DFT results

VBiO5 (C2/c) | r2SCAN+D3(BJ) | volume: 15 Å³/atom
ZrTi$_{2}$NbGe$_{2}$ (P4mm) | PBEsol | elastic constant C33: 306.5 GPa | elastic constant C44: 81.04 GPa | Drude plasma energy (mean over directions): 3.595 eV | Drude plasma energy (in the basal plane): 4.002 eV | Drude plasma energy (along c): 2.599 eV | resistivity times mean free path, ρλ (mean over directions): 13.05 10⁻¹⁶ Ω m²
chalcopyrite CuGaTe2 (I-42d) | PET-OMat-S+D3(BJ) (machine-learned potential) | volume: 27 Å³/atom
Sc$_{2}$SbTe (R-3m) | PBEsol | density of states within about 0.2 eV of the Fermi level: 0.508 states/eV per atom | mean Fermi velocity: 5.006 10⁵ m/s | shear modulus (Hill average): 38.62 GPa | Young's modulus (Hill average): 97.80 GPa | elastic constant C11: 119.2 GPa | elastic constant C12: 37.82 GPa
YScN$_{2}$ (Pmmn), ε$_{biax}$ = +1.5% in the (001) plane, all other strains zero | r2SCANh | theoretical band gap: 1.0 eV
CuAlSn (F-43m) | r2SCAN+rVV10 | energy of formation: 0.0 eV/atom
Rb$_{2}$YScS$_{4}$ (P-3m1) | TPSS | theoretical band gap: 2.2 eV
ScPdPtZn (F-43m) | LDA | volume: 15 Å³/atom
Nb$_{2}$InB$_{2}$ (Cmmm) | PBEsol | density of states within about 0.2 eV of the Fermi level: 0.655 states/eV per atom | shear modulus (Hill average): 81.29 GPa | Young's modulus (Hill average): 208.7 GPa | Drude plasma energy (mean over directions): 5.390 eV | resistivity times mean free path, ρλ (mean over directions): 8.582 10⁻¹⁶ Ω m² | Poisson's ratio (Hill average): 0.284
HfRuCoZn (F-43m) | OFR2 | volume: 14 Å³/atom
InSnO$_{3}$ (P-31m) | rVV10 | lowest optical phonon at the zone centre (negative if imaginary): 90.54 cm⁻¹
LiFeBr$_{4}$ (I-4), lattice fixed to that of LiFeCl$_{4}$ | PBEsol+U | largest spin moment on one atom: 3.851 μB
Sr$_{3}$LaFe$_{4}$C$_{4}$ (I4mm) | MACE-MPA-0 (machine-learned potential) | energy of formation: -0.1 eV/atom
Mg$_{2}$ZnO$_{3}$ (Cc), -1.2% biaxial strain parallel to (001) | r2SCAN+D4 | mean electronic relative permittivity: 3.206 | long-wavelength refractive index (mean over directions): 1.791
MgRh5 (R32) | HSE12s | elastic constant C33: 398.7 GPa | elastic constant C44: 51.88 GPa | Poisson's ratio (Hill average): 0.342 | longitudinal speed of sound in a polycrystal: 5.577 km/s | transverse speed of sound in a polycrystal: 2.733 km/s | elastic Debye temperature: 381.8 K
CaMg$_{2}$NAs (P4/mmm) | PET-OMAD-S (machine-learned potential) | shear modulus (Hill average): 62.79 GPa | Young's modulus (Hill average): 150.1 GPa | elastic constant C11: 161.0 GPa | elastic constant C12: 65.30 GPa | elastic constant C13: 29.76 GPa | elastic constant C33: 167.7 GPa